First-principles data

Calculations on Mo2Ni6P3 [Pmmn, no. 59] with DFT-r2SCAN yield a volume per atom of 11.5 Å³ per atom. Calculations on Ba8PtAu2Zn [P2/m, no. 10] with DFT-r2SCAN yield a volume per atom of 48.9 Å³ per atom. Calculations on LaY3Pt2 [Pmc21, no. 26] with DFT-r2SCAN yield a volume per atom of 26.1 Å³ per atom. Calculations on Ba2YSe3 [P-3m1, no. 164] with r2SCAN+rVV10 yield a volume per atom of 30.9 Å³ per atom.